We ran DFT (LDA) on a van der Waals stack of 4 WS₂ layers ordered AbA, BcB, CaC, AbA from the bottom up (stacking notation starts at the bottom, capitals mark anions) (remark: not checked against measurements) and found that its a (fixed at the monolayer value) is 3.131 Å, its electrostatic potential offset between vacuum plateaus (top minus bottom) is -238.3 mV and its out-of-plane 2D polarization (positive upward) is -2.110 pC/m.
We ran DFT (LDA) on an antiparallel bilayer of HfS2 sliding from AbC AcB to AbC BaC stacking (under a vertical pressure of 1 GPa, sites lettered from the bottom, anions in capitals) (remark: not checked against measurements) and found that its a (fixed at the monolayer value) is 3.564 Å, its change in the electrostatic potential step (top vacuum minus bottom vacuum) is -146.1 mV, its magnitude of ΔP_2D/2 on switching (out-of-plane dipole per unit area) is 0.647 pC/m, its potential energy barrier for sliding one layer over the other is 15.88 meV per unit cell, its interlayer sliding barrier per unit area is 1.443 meV Å⁻² and its interlayer shear strength is 354 MPa.
We ran r²SCAN+rVV10 on a stack of MoSe2, WSe2 and WSe2 (bottom to top) in AbA BaB CbC stacking (sites lettered from the bottom, anions in capitals, strained to a common lattice) (remark: not checked against measurements) and found that its lattice constant a is 3.303 Å, its biaxial strain ε applied to the MoSe₂ layer is 0.02 %, its biaxial strain ε applied to the WSe₂ layer is -0.01 %, its interlayer binding energy per interface is 21.86 meV Å⁻², its electrostatic potential offset between vacuum plateaus (top minus bottom) is 82.8 mV and its out-of-plane 2D polarization (positive upward) is 0.733 pC/m.
We ran optB86b-vdW on an R-type WSe₂ homobilayer switching from AbA BcB to AbA CaC stacking by interlayer sliding (out-of-plane pressure of 1 GPa, stacking labeled bottom to top, anions in uppercase) (remark: not checked against measurements) and found that its a (fixed at the monolayer value) is 3.297 Å, its change in the electrostatic potential step (top vacuum minus bottom vacuum) is 129.2 mV, its magnitude of ΔP_2D/2 on switching (out-of-plane dipole per unit area) is 0.572 pC/m, its monolayer 2D elastic constant C11 is 125.7 N/m and its monolayer 2D elastic constant C12 is 22.8 N/m.
We ran DFT (LDA) on an antiparallel bilayer of WSi2N4 sliding from AbBcBbA BaAcAaB to AbBcBbA CbBaBbC stacking (stacking notation starts at the bottom, capitals mark anions) (remark: not checked against measurements) and found that its a (fixed at the monolayer value) is 2.885 Å, its sliding barrier (out of AbBcBbA BaAcAaB stacking) is 40.48 meV per unit cell, its sliding barrier per area (out of AbBcBbA BaAcAaB stacking) is 5.617 meV/Å², its sliding barrier (out of AbBcBbA CbBaBbC stacking) is 0.21 meV per unit cell and its peak interlayer shear stress (out of AbBcBbA BaAcAaB stacking) is 1179 MPa.
When an antiparallel bilayer of InSe sliding from AbbA BaaB to AbbA CbbC stacking (stacking notation starts at the bottom, capitals mark anions) is calculated with optB86b-vdW (remark: not checked against measurements), the a (fixed at the monolayer value) is 4.022 Å.
We ran rev-vdW-DF2 on the AbA BcB CbC BcB polytype of 4-layer MoSe₂ (stacking notation starts at the bottom, capitals mark anions) (remark: not checked against measurements) and found that its a (fixed at the monolayer value) is 3.294 Å, its interlayer binding energy per interface is 22.86 meV Å⁻², its electrostatic potential offset between vacuum plateaus (top minus bottom) is -55.0 mV and its out-of-plane 2D polarization (positive upward) is -0.487 pC/m.
When a vdW trilayer of MoS₂ (AbA, bottom), WS₂ (CaC, middle) and MoS₂ (AbA, top) (anion positions in capital letters, lowest plane first, strained to remove the lattice mismatch) is calculated with optB86b-vdW (remark: not checked against measurements), the lattice constant a is 3.164 Å, the interlayer binding energy per interface is 25.06 meV Å⁻², the electrostatic potential offset between vacuum plateaus (top minus bottom) is 0.0 mV and the out-of-plane 2D polarization (positive upward) is 0.000 pC/m.
When a stack of α-In2Se3-type Ga2Se3 (fourfold side down), α-In2Se3-type Ga2Se3 (fourfold side down) and α-In2Se3-type Ga2Se3 (fourfold side up) (bottom to top) in AbBcA BcCaB CbAaC stacking (stacking notation starts at the bottom, capitals mark anions) is calculated with DFT (LDA) (remark: not checked against measurements), the a (fixed at the monolayer value) is 3.736 Å.
When a 4-layer stack of BN in Ab Bc Ca Bc stacking (sites lettered from the bottom, anions in capitals) is calculated with rev-vdW-DF2 (remark: not checked against measurements), the a (fixed at the monolayer value) is 2.509 Å, the interlayer binding energy per interface is 21.13 meV Å⁻², the electrostatic potential offset between vacuum plateaus (top minus bottom) is 141.0 mV and the out-of-plane 2D polarization (positive upward) is 1.248 pC/m.
When the AbA CaC AbA polytype of 3-layer H-MoTe₂ (stacking notation starts at the bottom, capitals mark anions) is calculated with optB86b-vdW (remark: not checked against measurements), the a (fixed at the monolayer value) is 3.518 Å, the interlayer binding energy per interface is 24.80 meV Å⁻², the electrostatic potential offset between vacuum plateaus (top minus bottom) is 0.0 mV and the out-of-plane 2D polarization (positive upward) is 0.000 pC/m.
When PtSe₂ on HfSe₂ (antiparallel heterobilayer, AbC AcB → AbC BaC sliding) (anion positions in capital letters, lowest plane first, strained to remove the lattice mismatch) is calculated with DFT (LDA) (remark: not checked against measurements), the lattice constant a is 3.676 Å, the change in the electrostatic potential step (top vacuum minus bottom vacuum) is -202.0 mV, the magnitude of ΔP_2D/2 on switching (out-of-plane dipole per unit area) is 0.894 pC/m, the sliding barrier (out of AbC AcB stacking) is 30.76 meV per unit cell, the sliding barrier per area (out of AbC AcB stacking) is 2.628 meV/Å² and the sliding barrier (out of AbC BaC stacking) is 6.77 meV per unit cell.